Computed values

When Al6As5Se (space group C2/m) is calculated with HISS, the density of states N(E) averaged over approximately EF ± 0.4 eV is 0.126 states/eV per atom. We ran DFT-HSE06 on Sr2SiGeS6 (space group Fm-3m) (remark: doubtful: the cell and its end members may not have kept one structure) and found that its excess enthalpy over a mechanical mixture of Pm-3m SrSiS3 and Pm-3m SrGeS3 is -9.295 meV/atom. When the (100) surface of SrCo2PAs (space group I4mm) (5.7 Å film) is calculated with PBEsol+DMFT, the maximum long-time d-shell magnetic moment in the paramagnetic phase is 0.466 Bohr magnetons, the instantaneous d-shell moment (maximum over sites) is 1.426 Bohr magnetons and the m*/m_band is 1.539. We ran PBEsol+DMFT on Co replacing Fe (site 2 of 2) in Fe4Pt3Ni7 (space group P4/mmm, No. 123) (25% Co) and found that its maximum long-time d-shell magnetic moment in the paramagnetic phase is 2.452 Bohr magnetons and its instantaneous d-shell moment (maximum over sites) is 2.728 Bohr magnetons. When Zr substituting for Sc (site 2 of 3) in Y2Sc3AlN6 (space group C2) (1 in 12) is calculated with DFT-PBEsol, the theoretical width of the largest electronic gap close to EF is 0.215 eV and the theoretical HOMO-LUMO gap is 0.000 eV. We ran TASK on Cd substituting for As in Sb2AsS2 (space group C2/m) (1 in 6) and found that its theoretical width of the largest electronic gap close to EF is 0.344 eV and its theoretical HOMO-LUMO gap is 0.000 eV. We ran DFT-PBEsol on a film with its surfaces parallel to the (101) planes of Zr6C2N (about 10 Å thick ({301} on the underlying tetragonal axes)) and found that its workfunction is 3.25 eV. We ran DFT-PBEsol on SnPb5S3Se3 (space group Cm) (remark: doubtful: the gap is so narrow that the bands may be inverted) and found that its me* is 0.14 m_0. When a neutral V vacancy in VB3 (space group C2/m) (24-atom cell, V-rich) is calculated with DFT-PBEsol, the formation enthalpy is 5.03 eV. When Nb replacing Sc (site 1 of 3) in Sc7P3 (space group P6_3mc, No. 186) (1 in 28) is calculated with WC, the density of states N(E) averaged over approximately EF ± 0.4 eV is 0.969 states/eV per atom. We ran MS0 on TlAgMnSnBr6 (space group R3, No. 146) and found that its total magnetic moment per atom is 0.50 μ_B/atom. We ran r2SCAN+rVV10 on the (11-20) surface of MgLa2NbO6 (space group R-3, No. 148) (8.6 Å film) (remark: doubtful: it includes the strain energy of another functional's geometry) and found that its surface energy per unit area is 1.26 J m-2. We ran MGGAC on the (11-20) surface of CdZn3S2Te2 (space group P3m1, No. 156) (6.2 Å film) and found that its theoretical bandgap is 2.78 eV. When a sheet of Ga2TeSe (space group Pnma) (2 layers) is calculated with r2SCAN+D3(BJ), the hole effective mass (harmonic mean over directions) is 1.996 m_0. We ran DFT (LDA) on TiVO4 (space group Pnc2, No. 30) and found that its density of states N(E) averaged over approximately EF ± 0.4 eV is 0.425 states/eV per atom, its spin polarization near EF is 91.98 % and its maximum site-projected spin moment is 1.043 Bohr magnetons. When the (100) surface of trimanganese silicide (space group Pmmn, No. 59) (4.1 Å film) is calculated with DFT-PBEsol (remark: doubtful), the density of states N(E) averaged over approximately EF ± 0.2 eV is 0.945 states/eV per atom, the spin polarization near EF is -23.39 % and the maximum site-projected spin moment is 2.368 Bohr magnetons.